DFT results

With r²SCAN+D3(BJ)-ATM, we obtain for Al substituting for Ge in Li2MgGeS4 (I-4) (1 in 5) a total spin magnetic moment of the cell of 1 Bohr magnetons and a largest single-site spin moment (m_max) of 0.101 Bohr magnetons.
With DFT (PBEsol), we obtain for As substituting for Te (site 1 of 2) in Zn8S3Se3Te2 (P3m1) (1 in 6) (remark: doubtful) a total spin magnetic moment of the cell of 0.158 Bohr magnetons and a largest single-site spin moment (m_max) of 0.031 Bohr magnetons.
With DFT (r2SCAN), we obtain for boron replacing carbon (5-fold site) in calcium carbide-III (1/16 substitution) a total spin magnetic moment of the cell of 1 Bohr magnetons and a largest single-site spin moment (m_max) of 0.181 Bohr magnetons.
Calculations on a neutral Ge vacancy in GeSi2 (P63/mmc) (36-atom cell) with DFT-LDA (remark: doubtful: the moment doesn't fit the electron count, so bands are partly filled on this k-mesh) yield a total spin magnetic moment of the cell of 0.700 Bohr magnetons and a largest single-site spin moment (m_max) of 0.252 Bohr magnetons.
With DFT (PBEsol), we obtain for indium replacing iron in Ba3CaFe2O9 (P-3m1) (1/4 substitution) (remark: doubtful: the moment doesn't fit the electron count, so bands are partly filled on this k-mesh) a total spin magnetic moment of the cell of 2.509 Bohr magnetons and a largest single-site spin moment (m_max) of 2.192 Bohr magnetons.
With r²SCAN+D3(BJ), we obtain for potassium replacing tungsten (5-fold site) in triclinic La2W2O9 (1/4 substitution) a total spin magnetic moment of the cell of 5 Bohr magnetons and a largest single-site spin moment (m_max) of 1.121 Bohr magnetons.
With r²SCAN+rVV10, we obtain for oxygen replacing fluorine (site 6 of 6) in a sheet of CuV2F12 (2.08% O substitution) a total spin magnetic moment of the cell of 5 Bohr magnetons and a largest single-site spin moment (m_max) of 1.146 Bohr magnetons.
Calculations on a neutral iodine monovacancy (site 1 of 3) in Rb4KI5 (Immm) (30-site supercell) with DFT (r2SCAN) yield a total spin magnetic moment of the cell of 1 Bohr magnetons and a largest single-site spin moment (m_max) of 0.025 Bohr magnetons.
With DFT (PBEsol), we obtain for a neutral oxygen interstitial in Li2CrO2F (P-3m1) (24-site supercell) (remark: not the ground state) a total spin magnetic moment of the cell of 12 Bohr magnetons and a largest single-site spin moment (m_max) of 2.517 Bohr magnetons.
With DFT (PBEsol), we obtain for gallium replacing germanium in Zr2TiGeO8 (I-4) (1/4 substitution) (remark: doubtful: the moment doesn't fit the electron count, so bands are partly filled on this k-mesh) a total spin magnetic moment of the cell of 0.550 Bohr magnetons and a largest single-site spin moment (m_max) of 0.032 Bohr magnetons.
Calculations on zinc replacing gallium (site 1 of 2) in SrGa4O7 (C2/c) (1/8 substitution) with PBEsol+D3(BJ) yield a total spin magnetic moment of the cell of 1 Bohr magnetons and a largest single-site spin moment (m_max) of 0.396 Bohr magnetons.
Calculations on a neutral strontium monovacancy in SrCuF4 (I4/mcm) (24-site supercell) with LDA+U (remark: doubtful: the moment doesn't fit the electron count, so bands are partly filled on this k-mesh) yield a total spin magnetic moment of the cell of 0.887 Bohr magnetons and a largest single-site spin moment (m_max) of 0.650 Bohr magnetons.
With r²SCAN+D4, we obtain for nitrogen replacing oxygen in a sheet of Sr2ZnO2I2 (1/8 substitution) (remark: doubtful: the moment doesn't fit the electron count, so bands are partly filled on this k-mesh) a total spin magnetic moment of the cell of 0.778 Bohr magnetons and a largest single-site spin moment (m_max) of 0.544 Bohr magnetons.
With r²SCAN+rVV10, we obtain for bromine replacing tellurium (next to 3 Sc) in Sc2GeSb2Te7 (P-3m1) (1/21 substitution) (remark: doubtful) a total spin magnetic moment of the cell of 1 Bohr magnetons and a largest single-site spin moment (m_max) of 0.205 Bohr magnetons.
Calculations on rhodium replacing silver in chalcopyrite silver indium sulfide (25% Rh substitution) with DFT (r2SCAN) yield a total spin magnetic moment of the cell of 2.042 Bohr magnetons and a largest single-site spin moment (m_max) of 1.363 Bohr magnetons.
With hybrid DFT (HSE06), we obtain for a neutral H interstitial in Zn8SeTe7 (P3m1) (48-atom cell) (remark: doubtful) a total spin magnetic moment of the cell of 0.000 Bohr magnetons and a largest single-site spin moment (m_max) of 0.026 Bohr magnetons.
With PBEsol+SOC, we obtain for Hf substituting for Cu in CuCNS (P63mc) (1 in 8) a total spin magnetic moment of the cell of 2.986 Bohr magnetons, a largest single-site spin moment (m_max) of 1.109 Bohr magnetons and a largest single-atom μ_orb (magnitude) of 0.197 Bohr magnetons.
With DFT (PBEsol), we obtain for a neutral indium monovacancy (site 1 of 6) in In6AlAs4Sb3 (R3m) (42-site supercell) (remark: doubtful: it relaxed to a cell whose proportions differ from the given one's by over 8%) a total spin magnetic moment of the cell of 0.554 Bohr magnetons and a largest single-site spin moment (m_max) of 0.096 Bohr magnetons.
Calculations on tellurium replacing iodine (1-fold site) in RbC2N2I3 (Pmmn) (1/12 substitution) with DFT-LDA yield a total spin magnetic moment of the cell of 1.001 Bohr magnetons and a largest single-site spin moment (m_max) of 0.320 Bohr magnetons.
With rMS-RPBEl, we obtain for chlorine replacing oxygen in Cs3IrO4 (I4/mmm) (1/16 substitution) a total spin magnetic moment of the cell of 7.001 Bohr magnetons and a largest single-site spin moment (m_max) of 0.944 Bohr magnetons.
Calculations on a neutral gallium monovacancy in MgGaAlO4 (C2/m) (42-site supercell) with r²SCAN+D3(BJ) yield a total spin magnetic moment of the cell of 3 Bohr magnetons and a largest single-site spin moment (m_max) of 0.638 Bohr magnetons.
Calculations on F substituting for O in Cs2IrOCl5 (Cmcm) (1 in 4) with DFT (PBEsol) yield a total spin magnetic moment of the cell of 7 Bohr magnetons and a largest single-site spin moment (m_max) of 0.788 Bohr magnetons.
Calculations on Co substituting for Cu in YCuSnS3 (Ama2) (1 in 6) with DFT (PBEsol) yield a total spin magnetic moment of the cell of 2 Bohr magnetons and a largest single-site spin moment (m_max) of 1.556 Bohr magnetons.
With DFT (PBEsol), we obtain for palladium replacing hafnium in cubic hafnium(IV) nitride (I-43d) (4.17% Pd substitution) (remark: doubtful: the moment doesn't fit the electron count, so bands are partly filled on this k-mesh) a total spin magnetic moment of the cell of 0.718 Bohr magnetons and a largest single-site spin moment (m_max) of 0.248 Bohr magnetons.
Calculations on calcium replacing copper (site 1 of 5) in Cu2WO4 (P-1) (1/8 substitution) with TASK yield a total spin magnetic moment of the cell of 0.998 Bohr magnetons and a largest single-site spin moment (m_max) of 0.605 Bohr magnetons.
With EV93, we obtain for arsenic replacing selenium (next to 1 Cu and 1 Nb) in KCu2NbSe4 (Pm) (1/16 substitution) a total spin magnetic moment of the cell of 0.996 Bohr magnetons and a largest single-site spin moment (m_max) of 0.267 Bohr magnetons.
Calculations on vanadium replacing tellurium in Ba2MgTeO6 (Fm-3m) (1/4 substitution) with SCAN+rVV10 yield a total spin magnetic moment of the cell of 1.001 Bohr magnetons and a largest single-site spin moment (m_max) of 0.126 Bohr magnetons.
Calculations on copper replacing magnesium (next to 1 S and 3 Se) in Mg2Cd3S2Se3 (Cm) (1/6 substitution) with DFT (r2SCAN) yield a total spin magnetic moment of the cell of 1 Bohr magnetons and a largest single-site spin moment (m_max) of 0.359 Bohr magnetons.
Calculations on a neutral O vacancy in KBa4Bi3O (I4/mcm) (36-atom cell) with DFT (PBEsol) (remark: doubtful: it relaxed to a cell whose proportions differ from the given one's by over 8%) yield a total spin magnetic moment of the cell of 0.248 Bohr magnetons and a largest single-site spin moment (m_max) of 0.026 Bohr magnetons.
With DFT (PBEsol), we obtain for a neutral Y-on-Ru antisite in KYRuH6 (F-43m) (72-atom cell) a total spin magnetic moment of the cell of 1 Bohr magnetons.
With DFT (PBEsol), we obtain for mercury replacing gallium in Mg2GaPN4 (Pmn21) (1/4 substitution) (remark: doubtful: the moment doesn't fit the electron count, so bands are partly filled on this k-mesh) a total spin magnetic moment of the cell of 0.629 Bohr magnetons and a largest single-site spin moment (m_max) of 0.091 Bohr magnetons.
Calculations on cobalt replacing copper in ScCuHfSe4 (Imma) (1/4 substitution) with r²SCAN+rVV10 (remark: doubtful: the moment doesn't fit the electron count, so bands are partly filled on this k-mesh) yield a total spin magnetic moment of the cell of 2.376 Bohr magnetons and a largest single-site spin moment (m_max) of 2.104 Bohr magnetons.